Computed values

orthorhombic Zr8Zn4InGa3 in Immm, biaxially strained by -4.5% in the (010) plane, cell otherwise fixed by r²SCAN => density of states N(E) averaged over approximately EF ± 0.4 eV 0.615 states/eV per atom, total energy per atom referenced to zero strain 62.47 meV per atom, average in-plane stress (σxx + σyy)/2 (tensile > 0) -12.82 GPa
tetragonal Ag4CuAuBi2Te8 in I-4m2 by GGA-PBEsol => density of states N(E) averaged over approximately EF ± 0.4 eV 0.550 states/eV per atom
perovskite MgGeO3 in Pnma by LDA => electron effective mass m* 0.37 m_e
tetragonal PdCuSb4 in P4/mmm by LDA => density of states N(E) averaged over approximately EF ± 0.2 eV 0.403 states/eV per atom
cubic SrPtPb in P213 by GGA-PBEsol => volume 29 Å³/atom
tetragonal EuMgSb in I4/mmm by r2SCAN+SOC => density of states N(E) averaged over approximately EF ± 0.2 eV 1.496 states/eV per atom, highest spin magnetic moment among all atomic sites 6.496 Bohr magnetons, largest orbital moment magnitude on any atom 0.322 Bohr magnetons
cubic BeFe2Si in Fm-3m, with the lattice vectors of CoFe2Si by PBEsol+SOC => density of states N(E) averaged over approximately EF ± 0.2 eV 0.999 states/eV per atom, highest spin magnetic moment among all atomic sites 0.646 Bohr magnetons, largest orbital moment magnitude on any atom 0.035 Bohr magnetons
SrB2PtO6 in R-3, -2.4% biaxial strain in the (0001) plane by GGA-PBEsol => electron effective mass m* 2.41 m_e
hexagonal InScN2 in P-6m2 by HSE12s => calculated band gap 1.3 eV
tetragonal TaAuGa2 in P4/mmm by r²SCAN => C13 120.5 GPa, C33 218.3 GPa, C44 42.97 GPa, ν (Hill average) 0.367, longitudinal acoustic velocity (polycrystalline average) 4.081 km/s, polycrystalline transverse sound velocity 1.869 km/s
rhombohedral MgHg4S2Se3 in R3m by GGA-PBEsol => volume 27 Å³/atom
monoclinic C6H2F4O2 in P21/c, biaxial ε∥ = +3%, (010) plane by LDA (remark: doubtful) => harmonic average of the effective mass of holes over crystal directions 7.676 m_e
tetragonal Mg2ZnO3 in I4/mmm, biaxial ε∥ = -1%, (100) plane by rigid-ion Morse (force field) => volume 9 Å³/atom
monoclinic BaAl2ZrO6 in P21/c, biaxial ε∥ = +1.2%, (001) plane by r²SCAN => a 5.584 angstrom, unit-cell edge length b 5.261 angstrom, c 10.46 angstrom, ρ 4.546 g/cc, avg. NN distance rNN 1.873 angstrom, shortest Zr–neighbor distance in the first coordination shell 2.010 angstrom
rhombohedral Zr2VFe3 in R-3m, 120° magnetically ordered state by GGA-PBEsol => volume 14 Å³/atom
tetragonal Sr3Al2O6 in I4/mmm, biaxial ε∥ = -2.4%, (100) plane by LDA => calculated band gap 2.2 eV; vs experiment: unstrained Sr3Al2O6 (Pa-3): band gap 6.3 eV